* 3C-silicon carbide (F4̄3m), Cd_{Si}, defects of charge -2, ignoring scattering from mobile carriers: PBEsol (partly with r²SCAN force constants) + T-matrix and Boltzmann transport (remark: the same calculation in r2SCAN missed its lab check on dopants that give free carriers; the defect's scattering is probably a little low; may not be converged in the phonon mesh; from a small supercell, whose images affect the defect strongly) threshold defect concentration (lowering the lattice thermal conductivity at 300 K by 10%) 1.7e+18 cm⁻³, threshold defect concentration (lowering the lattice thermal conductivity at 300 K by 50%) 5.1e+19 cm⁻³